{"formula": "zincblende InAs", "sg": "F-43m, No. 216", "case": "B_In center, neutral", "xc": "DFT-r2SCAN", "B-As bond length (4 nearest As atoms) [angstrom]": 2.19}